First-principles data

compound & symmetry & system & functional & result \\
\hline
diamond (C) & - & +3% biaxial strain in the (110) plane & r2SCAN & strain-induced change in total energy 37.61 meV per atom; average in-plane stress (σ$_{xx}$ + σ$_{yy}$)/2 (tensile > 0) 33.51 GPa \\
LuCdAsS & R3m & - & PET-MAD-S 1.6 (machine-learned potential) & average volume per atom 28.2 Å3/atom \\